Relaxed structures from a DFT study of an adlayer of NH2 on Al-terminated D023-ZrAl3(110)

They can include metastable forms and reference structures, such as a clean host or a free molecule. Learned potentials proposed many of the starting structures, and made any amorphous part.

A slab (Al66H48N24Zr18), relaxed in rev-vdW-DF2 with the first 48 atoms held:
156
Lattice="12.1265 0 0 -0.2084 12.1247 0 0 0 25" pbc="T T F"
Al 6.063 0 6
Al 0.993 1.01 6
Al 8.05 2.021 6
Al 2.979 3.031 6
Al 10.036 4.042 6
Al 4.966 5.052 6
Al -0.104 6.062 6
Al 6.952 7.073 6
Al 1.882 8.083 6
Al 8.938 9.094 6
Al 3.869 10.104 6
Al 10.925 11.114 6
Al 3.529 0.505 7.417
Zr 10.662 1.439 7.417
Zr 5.437 2.602 7.417
Al 0.444 3.537 7.417
Al 7.502 4.546 7.417
Zr 2.508 5.481 7.417
Zr 9.41 6.644 7.417
Al 4.416 7.579 7.417
Al 11.474 8.588 7.417
Zr 6.481 9.523 7.417
Zr 1.256 10.685 7.417
Al 8.389 11.62 7.417
Al 6.063 0 8.834
Al 0.993 1.01 8.834
Al 8.05 2.021 8.834
Al 2.979 3.031 8.834
Al 10.036 4.042 8.834
Al 4.966 5.052 8.834
Al -0.104 6.062 8.834
Al 6.952 7.073 8.834
Al 1.882 8.083 8.834
Al 8.938 9.094 8.834
Al 3.869 10.104 8.834
Al 10.925 11.114 8.834
Zr 3.451 0.581 10.25
Al 10.584 1.516 10.25
Al 5.515 2.525 10.25
Zr 0.522 3.46 10.25
Zr 7.423 4.623 10.25
Al 2.43 5.558 10.25
Al 9.488 6.567 10.25
Zr 4.495 7.502 10.25
Zr 11.396 8.665 10.25
Al 6.403 9.599 10.25
Al 1.334 10.608 10.25
Zr 8.467 11.543 10.25
Al 6.125 0.031 11.637
Al 8.03 2.026 11.551
Al 10.098 4.072 11.637
Al 12.002 6.067 11.551
Al 1.944 8.114 11.637
Al 3.849 10.109 11.551
Al 0.993 0.943 11.681
Al 2.995 2.994 11.712
Al 4.965 4.984 11.681
Al 6.968 7.036 11.712
Al 8.938 9.026 11.681
Al 10.94 11.077 11.712
Al 3.783 0.238 13.01
Al 7.755 4.28 13.011
Al 11.728 8.321 13.01
Zr 10.68 1.425 13.072
Zr 5.409 2.579 13.106
Zr 2.526 5.466 13.072
Zr 9.382 6.621 13.105
Zr 6.498 9.508 13.072
Zr 1.228 10.662 13.105
Al 0.711 3.27 13.274
Al 4.684 7.312 13.275
Al 8.656 11.353 13.275
H 8.62 1.715 13.849
H 0.467 5.757 13.85
H 4.439 9.798 13.849
N 8.569 0.857 14.468
N 0.415 4.898 14.468
N 4.388 8.94 14.468
N 10.378 2.962 14.885
H 11.218 3.549 14.912
N 2.224 7.003 14.885
H 3.064 7.591 14.911
N 6.197 11.045 14.885
H 7.037 11.632 14.911
Al 0.54 1.167 15.053
Al 4.513 5.208 15.053
Al 8.485 9.25 15.053
Al 7.109 2.097 15.238
Al 11.082 6.138 15.238
Al 2.927 10.18 15.238
H 2.694 0.38 15.343
H 9.192 0.908 15.307
Al 2.599 3.247 15.268
N 5.853 3.798 15.335
H 6.667 4.421 15.345
H 1.038 4.95 15.307
Al 6.572 7.288 15.268
N 9.826 7.84 15.333
H 10.639 8.463 15.342
H 5.011 8.991 15.307
Al 10.544 11.33 15.268
N 1.672 11.881 15.334
Al 5.108 0.376 15.397
Al 9.081 4.418 15.397
Al 0.927 8.459 15.398
H 10.475 2.361 15.717
H 2.322 6.403 15.717
H 6.295 10.445 15.717
N 3.735 1.933 16.243
N 7.708 5.975 16.244
N 11.68 10.016 16.244
H 5.564 3.7 16.322
H 9.538 7.741 16.321
H 1.383 11.783 16.322
N 8.221 3.07 16.487
N 0.067 7.111 16.487
N 4.04 11.153 16.486
N 6.398 1.001 16.718
N 10.371 5.043 16.718
N 2.216 9.085 16.718
N 9.9 0.108 16.769
H 4.299 2.552 16.843
N 1.746 4.149 16.769
H 8.272 6.596 16.843
N 5.718 8.191 16.769
H 0.118 10.636 16.843
H 3.117 1.496 16.944
H 8.898 2.411 16.897
H 7.091 5.539 16.945
H 0.744 6.452 16.897
H 11.063 9.579 16.944
H 4.717 10.494 16.896
H 7.082 0.314 17.048
N 0.365 1.329 16.97
H 11.055 4.356 17.048
N 4.337 5.371 16.97
H 2.901 8.399 17.048
N 8.311 9.412 16.97
H 0.905 3.665 17.097
H 4.878 7.707 17.098
H 8.851 11.748 17.098
H 7.649 3.403 17.269
H 11.622 7.444 17.269
H 3.468 11.486 17.269
H 11.632 1.692 17.387
H 3.477 5.734 17.387
H 7.45 9.775 17.387
H 6.073 1.512 17.543
H 1.13 1.773 17.487
H 10.046 5.553 17.543
H 5.102 5.814 17.487
H 1.891 9.596 17.543
H 9.075 9.855 17.487
H 10.54 0.15 17.567
H 2.386 4.191 17.567
H 6.358 8.234 17.567

A slab (Al66H48N24Zr18), relaxed in rev-vdW-DF2 with the first 48 atoms held:
156
Lattice="12.1265 0 0 -0.2084 12.1247 0 0 0 25" pbc="T T F"
Al 6.063 0 6
Al 0.993 1.01 6
Al 8.05 2.021 6
Al 2.979 3.031 6
Al 10.036 4.042 6
Al 4.966 5.052 6
Al -0.104 6.062 6
Al 6.952 7.073 6
Al 1.882 8.083 6
Al 8.938 9.094 6
Al 3.869 10.104 6
Al 10.925 11.114 6
Al 3.529 0.505 7.417
Zr 10.662 1.439 7.417
Zr 5.437 2.602 7.417
Al 0.444 3.537 7.417
Al 7.502 4.546 7.417
Zr 2.508 5.481 7.417
Zr 9.41 6.644 7.417
Al 4.416 7.579 7.417
Al 11.474 8.588 7.417
Zr 6.481 9.523 7.417
Zr 1.256 10.685 7.417
Al 8.389 11.62 7.417
Al 6.063 0 8.834
Al 0.993 1.01 8.834
Al 8.05 2.021 8.834
Al 2.979 3.031 8.834
Al 10.036 4.042 8.834
Al 4.966 5.052 8.834
Al -0.104 6.062 8.834
Al 6.952 7.073 8.834
Al 1.882 8.083 8.834
Al 8.938 9.094 8.834
Al 3.869 10.104 8.834
Al 10.925 11.114 8.834
Zr 3.451 0.581 10.25
Al 10.584 1.516 10.25
Al 5.515 2.525 10.25
Zr 0.522 3.46 10.25
Zr 7.423 4.623 10.25
Al 2.43 5.558 10.25
Al 9.488 6.567 10.25
Zr 4.495 7.502 10.25
Zr 11.396 8.665 10.25
Al 6.403 9.599 10.25
Al 1.334 10.608 10.25
Zr 8.467 11.543 10.25
Al 6.126 0.03 11.637
Al 8.029 2.026 11.55
Al 10.098 4.072 11.637
Al 12.002 6.068 11.551
Al 1.944 8.113 11.637
Al 3.848 10.109 11.55
Al 0.992 0.943 11.681
Al 2.995 2.994 11.713
Al 4.965 4.984 11.681
Al 6.967 7.036 11.712
Al 8.938 9.026 11.681
Al 10.94 11.077 11.713
Al 3.783 0.237 13.011
Al 7.754 4.28 13.011
Al 11.727 8.322 13.01
Zr 10.679 1.425 13.072
Zr 5.41 2.579 13.105
Zr 2.525 5.466 13.072
Zr 9.382 6.62 13.104
Zr 6.498 9.508 13.073
Zr 1.229 10.662 13.105
Al 0.711 3.27 13.275
Al 4.683 7.312 13.275
Al 8.654 11.355 13.275
H 4.438 9.8 13.85
H 8.618 1.718 13.851
H 0.465 5.758 13.85
N 8.568 0.86 14.469
N 0.414 4.9 14.469
N 4.387 8.941 14.468
N 10.377 2.963 14.885
H 11.216 3.553 14.909
N 2.224 7.004 14.886
H 3.063 7.592 14.911
N 6.198 11.045 14.888
H 7.039 11.632 14.916
Al 0.54 1.167 15.053
Al 4.513 5.209 15.054
Al 8.486 9.25 15.053
Al 7.106 2.1 15.241
Al 11.08 6.142 15.239
Al 2.926 10.182 15.239
H 2.692 0.38 15.345
H 9.193 0.913 15.306
Al 2.598 3.248 15.269
N 5.851 3.795 15.335
H 6.663 4.422 15.347
H 1.038 4.953 15.306
Al 6.57 7.288 15.268
N 9.825 7.837 15.335
H 10.636 8.464 15.346
H 5.011 8.994 15.306
Al 10.542 11.331 15.269
N 1.671 11.879 15.333
Al 5.108 0.376 15.398
Al 9.079 4.418 15.398
Al 0.926 8.459 15.398
H 10.479 2.364 15.718
H 2.323 6.404 15.718
H 6.296 10.444 15.719
N 3.731 1.933 16.245
N 7.704 5.975 16.246
N 11.677 10.017 16.245
H 5.558 3.701 16.323
H 9.532 7.742 16.322
H 1.379 11.784 16.321
N 8.221 3.071 16.489
N 0.067 7.112 16.488
N 4.04 11.153 16.488
N 6.395 1.005 16.72
N 10.368 5.046 16.718
N 2.214 9.087 16.718
N 9.898 0.109 16.77
H 4.294 2.552 16.847
N 1.744 4.151 16.77
H 8.268 6.595 16.846
N 5.718 8.193 16.769
H 0.115 10.636 16.845
H 3.112 1.495 16.944
H 8.899 2.413 16.898
H 7.086 5.538 16.946
H 0.745 6.454 16.898
H 11.059 9.58 16.945
H 4.717 10.495 16.899
N 0.366 1.331 16.969
H 11.05 4.357 17.047
N 4.338 5.373 16.971
H 2.895 8.397 17.049
N 8.312 9.412 16.971
H 7.077 0.316 17.051
H 0.9 3.671 17.093
H 4.874 7.714 17.093
H 8.844 11.754 17.092
H 7.651 3.404 17.271
H 11.622 7.446 17.27
H 3.468 11.487 17.27
H 11.626 1.681 17.385
H 3.472 5.724 17.387
H 7.447 9.766 17.387
H 6.067 1.513 17.544
H 1.125 1.781 17.488
H 10.043 5.555 17.543
H 5.098 5.824 17.489
H 1.888 9.596 17.543
H 9.072 9.863 17.488
H 10.532 0.142 17.573
H 2.379 4.186 17.573
H 6.354 8.228 17.571
